Q: What does DFT (r2SCAN) give for In2Ga3As2P3 in Imm2?
A: The cell volume per atom is 23.3 Å3/atom.

Q: What does hybrid DFT (HSE06) give for Hg7Cu in Fmmm?
A: The cell volume per atom is 23.1 Å3/atom.

Q: What does LAK give for ordered Cs0.5Rb0.5O in C2/c?
A: The hole effective mass (harmonic mean over directions) is 4.183 m_e.

Task: estimate the MN15 result for Al4InBAs6 in Cm (with the lattice vectors of InAl4BP6).
Answer: theoretical minimum direct band gap 2.549 eV and median energy of optical transitions 7.156 eV